TiW2Mn (F-43m, cubic), Fe-on-Mn substitution, 1 of 8 replaced by HSE06 hybrid DFT -> density of electronic states g(E) within roughly 0.4 eV on either side of the Fermi level 0.628 states/eV per atom
L12 PtCu3, Li-on-Cu substitution, 1 of 24 replaced by HISS -> density of electronic states g(E) within roughly 0.4 eV on either side of the Fermi level 0.227 states/eV per atom
LaPdSi (P213, cubic), Y-on-La substitution, 1 of 8 replaced by r2SCAN meta-GGA -> density of electronic states g(E) within roughly 0.4 eV on either side of the Fermi level 0.487 states/eV per atom
ScNbP (Pnma) by HSE06 hybrid DFT -> density of electronic states g(E) within roughly 0.4 eV on either side of the Fermi level 0.319 states/eV per atom
NbNi2Al3 (P4/mmm, tetragonal), neutral Al vacancy (8-fold site), supercell of 24 atoms by DFT (PBEsol) -> density of electronic states g(E) within roughly 0.4 eV on either side of the Fermi level 0.519 states/eV per atom
Y2CoNiSn (Pm, monoclinic) by HSE06 hybrid DFT -> density of electronic states g(E) within roughly 0.4 eV on either side of the Fermi level 0.545 states/eV per atom
CaZnPtGe2 (I-4m2, tetragonal), Cd-on-Ca substitution, 1 of 5 replaced by r²SCAN+SOC -> density of electronic states g(E) within roughly 0.4 eV on either side of the Fermi level 0.314 states/eV per atom
ordered Ge0.0625Si0.9375 (R3, rhombohedral) by HSE06 hybrid DFT (remark: doubtful) -> density of electronic states g(E) within roughly 0.4 eV on either side of the Fermi level 0.046 states/eV per atom
BaZn3Al4 (P4/mmm), Pb substituting for Al, 1 in 16 by optB88-vdW -> density of electronic states g(E) within roughly 0.4 eV on either side of the Fermi level 0.339 states/eV per atom
Sc2IrCo (Fm-3m, cubic), neutral Co on the Ir site, supercell of 32 atoms by HISS -> density of electronic states g(E) within roughly 0.4 eV on either side of the Fermi level 0.311 states/eV per atom, spin polarization near the Fermi level -16.67 %, total spin magnetic moment of the cell 1.966 μB, largest local spin magnetic moment μ_spin 1.596 μB
Ca2Pd2Cu4P5 (I4/mmm, tetragonal), neutral Ca vacancy, supercell of 26 atoms by r2SCAN meta-GGA -> density of electronic states g(E) within roughly 0.4 eV on either side of the Fermi level 0.336 states/eV per atom
VCrPt6 (P4/mmm, tetragonal) by WC -> density of electronic states g(E) within roughly 0.4 eV on either side of the Fermi level 0.969 states/eV per atom, spin polarization near the Fermi level 54.08 %, largest local spin magnetic moment μ_spin 2.943 μB
Zr5Cu3 (P4/mmm), neutral Zr vacancy (site 3 of 3), 32-atom cell by HSE06 hybrid DFT -> density of electronic states g(E) within roughly 0.4 eV on either side of the Fermi level 0.781 states/eV per atom
Ta3WSe8 (Cm, monoclinic) by r2SCAN meta-GGA -> density of electronic states g(E) within roughly 0.4 eV on either side of the Fermi level 0.422 states/eV per atom
RbAmCO5 (P63/mmc, hexagonal), neutral C vacancy, supercell of 48 atoms by DFT (PBEsol) (remark: doubtful) -> density of electronic states g(E) within roughly 0.4 eV on either side of the Fermi level 0.342 states/eV per atom, spin polarization near the Fermi level 99.53 %
SrHg2In2 (I4/mmm), Sn substituting for In, 1 in 10 by r2SCAN meta-GGA -> density of electronic states g(E) within roughly 0.4 eV on either side of the Fermi level 0.368 states/eV per atom